Simulation summary

Compound & Space group & System & Functional & Remark & ω$_{max}$(Γ) [1/cm] \\
\hline
LaBr2 & R3m & - & vdW-DF-cx & without LO-TO splitting & 191 \\
rucklidgeite (PbBi$_{2}$Te$_{4}$) & - & - & r2SCAN+rVV10 & without LO-TO splitting & 143 \\
cubic MnRh$_{2}$Al & Fm$\bar{3}$m & - & PBEsol & without LO-TO splitting & 308 \\
Rb3TeO3F3 & R3 & - & SevenNet-l3i5 (machine-learned potential) & without LO-TO splitting & 738 \\
Sb3AlNAs3 & Cm & +3% biaxial strain in the (001) plane & r2SCAN & doubtful: it relaxed to a cell whose proportions differ from the given one's by over 8%; without LO-TO splitting & 697 \\
rhombohedral Mg$_{6}$HgS$_{6}$Se & R3m & - & PBEsol & without LO-TO splitting & 404 \\
monoclinic GeIBr$_{2}$ & C2/m & - & PET-OMat-S+D3(BJ) (machine-learned potential) & without LO-TO splitting & 305 \\
YLuV2O8 & I-4m2 & - & PBEsol & without LO-TO splitting & 906 \\
tetragonal ZrTi$_{2}$CuIn$_{2}$ & I4/mmm & - & r2SCAN & without LO-TO splitting & 252 \\
Pt$_{2}$RhSc & P4/mmm, No. 123 & uniaxial [100] strain of +2%, laterally clamped & r2SCAN & without LO-TO splitting & 230 \\
rhombohedral Li$_{2}$AgBiBr$_{6}$ & R3 & in the unit cell of Li$_{2}$AgBiCl$_{6}$ & r2SCAN & without LO-TO splitting & 327 \\
B2 NiMn & Pm-3m & +3% uniaxial strain along [001] & BLYP & without LO-TO splitting & 214 \\